cubic NiAl(110) on top of tetragonal ZnSnSb2(110) | r²SCAN+rVV10 | shortest interatomic distance across the interface: 2.47 angstrom | dipole-induced potential shift at the interface: 0.45 eV